Calculated properties

Within r²SCAN, a Zn atom (bonded to 4 O; 3.33 Å from the defect) at an O vacancy holding one H (charge +1; as H on metal; the missing O was bonded to 2 In and 2 Zn; nearest metals Zn at 2.0 Å, In at 2.1 Å, In at 2.4 Å, Zn at 2.5 Å and Zn at 3.5 Å) in amorphous indium gallium zinc oxide with an atomic ratio of In:Ga:Zn = 2:1:3 (remark: not checked against measurements; a learned potential made the glass; without the cell's charged background, about 0.2 eV higher per unit of positive charge; with the core hole its sign may differ) is found to have an initial-state Zn 1s core-level shift (CLS) from the mean Zn binding energy in the defect-free film of -0.03 eV and a defect-induced initial-state shift in the Zn 1s binding energy of the same atom of 0.03 eV.

A Zn atom (bonded to 4 O; 3.87 Å from the defect) at an O vacancy holding two H (charge 0; as two H on metals; the missing O was bonded to 4 Zn; nearest metals Zn at 1.6 Å, Zn at 1.8 Å, Zn at 2.3 Å, Zn at 2.6 Å and Zn at 3.4 Å) in a-GaZnO (Ga:Zn = 1:2) was studied in r²SCAN (remark: not checked against measurements; a learned potential made the glass; with the core hole its sign may differ), where its initial-state Zn 1s core-level shift (CLS) from the mean Zn binding energy in the defect-free film equals -0.32 eV and its defect-induced initial-state shift in the Zn 1s binding energy of the same atom equals -0.48 eV.

A Zn atom (bonded to 4 O; to 5 O without the defect; 2.31 Å from the defect) at an O vacancy (charge 0; the missing O was bonded to 2 Ga and 2 Zn; nearest metals Ga at 1.5 Å, Zn at 1.6 Å, Zn at 2.3 Å, Ga at 2.7 Å and Ga at 3.5 Å) in amorphous In-Ga-Zn oxide (In:Ga:Zn = 1:3:6) was studied in r²SCAN (remark: not checked against measurements; a learned potential made the glass; with the core hole its sign may differ), where its initial-state Zn 1s core-level shift (CLS) from the mean Zn binding energy in the defect-free film equals 0.32 eV and its defect-induced initial-state shift in the Zn 1s binding energy of the same atom equals 0.35 eV.

A Zn atom (bonded to 4 O; 3.02 Å from the defect) at an O vacancy holding two H (charge +2; as one H on metal and a hydroxyl; the missing O was bonded to 4 Zn; nearest metals Zn at 1.9 Å, Zn at 2.0 Å, Zn at 2.4 Å, Zn at 2.7 Å and Zn at 3.5 Å) in amorphous Ga-Zn oxide (Ga:Zn = 1:5) was studied in r²SCAN (remark: not checked against measurements; a learned potential made the glass; without the cell's charged background, about 0.2 eV higher per unit of positive charge; with the core hole its sign may differ), where its initial-state Zn 1s core-level shift (CLS) from the mean Zn binding energy in the defect-free film equals 0.06 eV and its defect-induced initial-state shift in the Zn 1s binding energy of the same atom equals 0.15 eV.

A Zn atom (bonded to 4 O; 3.13 Å from the defect) at an O vacancy holding one H (charge +1; as H on metal; the missing O was bonded to 1 In, 1 Ga and 1 Zn; nearest metals Ga at 2.1 Å, Zn at 2.1 Å, In at 2.7 Å, Ga at 2.7 Å and Zn at 3.1 Å) in amorphous In-Ga-Zn oxide (In:Ga:Zn = 1:4:1) was studied in r²SCAN (remark: not checked against measurements; a learned potential made the glass; without the cell's charged background, about 0.2 eV higher per unit of positive charge; with the core hole its sign may differ), where its initial-state Zn 1s core-level shift (CLS) from the mean Zn binding energy in the defect-free film equals -0.34 eV and its defect-induced initial-state shift in the Zn 1s binding energy of the same atom equals -0.39 eV.

A Zn atom (with a share of the trapped electrons; neighbours O at 1.95, 2.07 and 2.10 Å; nearest metal Ga at 2.43 Å; 1.54 Å from the defect) at an O vacancy (charge 0; the missing O was bonded to 1 Ga and 2 Zn; nearest metals Ga at 1.4 Å, Zn at 1.5 Å, Zn at 1.8 Å, Ga at 3.3 Å and Ga at 3.4 Å) in a-GaZnO (Ga:Zn = 1:1) was studied in r²SCAN (remark: not checked against measurements; a learned potential made the glass; with the core hole its sign may differ), where its initial-state Zn 1s core-level shift (CLS) from the mean Zn binding energy in the defect-free film equals 1.29 eV and its defect-induced initial-state shift in the Zn 1s binding energy of the same atom equals 1.26 eV.

Within r²SCAN, a Zn atom (bonded to 3 O and 1 H; to 4 O without the defect; 1.74 Å from the defect) at interstitial H (charge -1; as H on metal; nearest metals Zn at 1.7 Å, Zn at 1.7 Å, Zn at 1.7 Å, Zn at 3.3 Å and Zn at 3.4 Å) in a-InZnO (In:Zn = 1:5) (remark: not checked against measurements; a learned potential made the glass; usually not the lowest form at this charge; without the cell's charged background, about 0.2 eV higher per unit of positive charge; with the core hole its sign may differ) is found to have an initial-state Zn 1s core-level shift (CLS) from the mean Zn binding energy in the defect-free film of 0.77 eV and a defect-induced initial-state shift in the Zn 1s binding energy of the same atom of 0.66 eV.

Within r²SCAN, a Zn atom (bonded to 4 O; to 5 O without the defect; 2.17 Å from the defect) at an O vacancy (charge 0; the missing O was bonded to 1 In and 3 Zn; nearest metals Zn at 1.6 Å, In at 1.6 Å, Zn at 2.2 Å, Zn at 2.8 Å and In at 3.3 Å) in a-InZnO (In:Zn = 1:2) (remark: not checked against measurements; a learned potential made the glass; it may ionize in a larger cell; with the core hole its sign may differ) is found to have an initial-state Zn 1s core-level shift (CLS) from the mean Zn binding energy in the defect-free film of 0.45 eV and a defect-induced initial-state shift in the Zn 1s binding energy of the same atom of 0.29 eV.

Within r²SCAN, a Zn atom (bonded to 4 O; 3.05 Å from the defect) at interstitial H (charge -1; as H on metal; nearest metals Zn at 1.6 Å, In at 1.9 Å, Zn at 2.7 Å, Zn at 3.0 Å and Zn at 3.1 Å) in amorphous In-Zn oxide (In:Zn = 1:3) (remark: not checked against measurements; a learned potential made the glass; usually not the lowest form at this charge; without the cell's charged background, about 0.2 eV higher per unit of positive charge; with the core hole its sign may differ) is found to have an initial-state Zn 1s core-level shift (CLS) from the mean Zn binding energy in the defect-free film of 0.13 eV and a defect-induced initial-state shift in the Zn 1s binding energy of the same atom of -0.15 eV.

Within r²SCAN, a Zn atom (bonded to 4 O; 3.75 Å from the defect) at an O vacancy (charge +2; the missing O was bonded to 1 In and 3 Zn; nearest metals Zn at 1.8 Å, Zn at 2.0 Å, In at 2.7 Å, Zn at 2.7 Å and In at 3.3 Å) in a-InZnO (In:Zn = 2:1) (remark: not checked against measurements; a learned potential made the glass; without the cell's charged background, about 0.2 eV higher per unit of positive charge; with the core hole its sign may differ) is found to have an initial-state Zn 1s core-level shift (CLS) from the mean Zn binding energy in the defect-free film of 0.34 eV and a defect-induced initial-state shift in the Zn 1s binding energy of the same atom of 0.48 eV.

A Zn atom (bonded to 5 O; 3.98 Å from the defect) at an O vacancy holding two H (charge 0; as two H on metals; the missing O was bonded to 4 Zn; nearest metals Zn at 1.9 Å, Zn at 1.9 Å, Zn at 1.9 Å, Zn at 2.2 Å and Ga at 3.5 Å) in amorphous In-Ga-Zn oxide (In:Ga:Zn = 5:1:6) was studied in r²SCAN (remark: not checked against measurements; a learned potential made the glass; with the core hole its sign may differ), where its initial-state Zn 1s core-level shift (CLS) from the mean Zn binding energy in the defect-free film equals -0.44 eV and its defect-induced initial-state shift in the Zn 1s binding energy of the same atom equals -0.17 eV.